{"formula": "HgIn₂S₄", "sg": "I4̄, tetragonal", "xc": "PBEsol+D3", "lowest zone-centre optic mode frequency (negative when imaginary) [cm⁻¹]": 59.13}
{"formula": "ordered CsEuAs₀.₅Sb₀.₅", "sg": "P4mm, tetragonal", "xc": "r2SCAN meta-GGA", "lowest zone-centre optic mode frequency (negative when imaginary) [cm⁻¹]": 31.10}
{"formula": "MnFePt4Ga2", "sg": "P4/mmm", "xc": "DFT (PBEsol)", "lowest zone-centre optic mode frequency (negative when imaginary) [cm⁻¹]": 65.87}
{"formula": "C₈H₆F₃NO", "sg": "P1̄, triclinic", "case": "pressure: 1.5 GPa", "xc": "r2SCAN+D3(BJ)", "lowest zone-centre optic mode frequency (negative when imaginary) [cm⁻¹]": 50.77}
{"formula": "Pt₆Ti₅W", "sg": "Cmmm, orthorhombic", "xc": "PET-OMat-S (machine-learned potential)", "lowest zone-centre optic mode frequency (negative when imaginary) [cm⁻¹]": 60.12}
{"formula": "MoNi7", "sg": "P-6m2", "xc": "PET-OMat-S (machine-learned potential)", "lowest zone-centre optic mode frequency (negative when imaginary) [cm⁻¹]": 124.7}
{"formula": "Zn2Cd2S2TeSe", "sg": "P4/mmm", "xc": "PET-MAD-S 1.6 (machine-learned potential)", "lowest zone-centre optic mode frequency (negative when imaginary) [cm⁻¹]": -156.6}
{"formula": "AgInSTe", "sg": "R3m, rhombohedral", "xc": "HSE06 hybrid DFT", "lowest zone-centre optic mode frequency (negative when imaginary) [cm⁻¹]": 24.85}
{"formula": "AgInSe₃Zn", "sg": "Cm, monoclinic", "xc": "MACE-MPA-0+D3(BJ) (machine-learned potential)", "lowest zone-centre optic mode frequency (negative when imaginary) [cm⁻¹]": 28.01}
{"formula": "PtV2SnS8", "sg": "P2/m", "xc": "rVV10", "lowest zone-centre optic mode frequency (negative when imaginary) [cm⁻¹]": -97.21}
{"formula": "La4Pt3Au", "sg": "Pmm2", "xc": "PET-OMat-S (machine-learned potential)", "lowest zone-centre optic mode frequency (negative when imaginary) [cm⁻¹]": 32.57}
{"formula": "HfFeCoIn", "sg": "F-43m", "xc": "r2SCAN meta-GGA", "lowest zone-centre optic mode frequency (negative when imaginary) [cm⁻¹]": 174.1}